At the DFT-r2SCAN level, the SnNiBa (001) surface (No. 198) (10.3 Å thick film) shows an E_surf of 0.8 J/m2.
According to PET-MAD-S 1.6 (machine-learned potential), In6Ir4Ba (No. 121) has a Hill shear modulus of 44.54 GPa, a Young's modulus E in the Hill approximation of 116.8 GPa, an elastic tensor component C11 of 162.8 GPa, an elastic tensor component C12 of 62.71 GPa, an elastic tensor component C13 of 79.67 GPa and an elastic tensor component C33 of 161.7 GPa.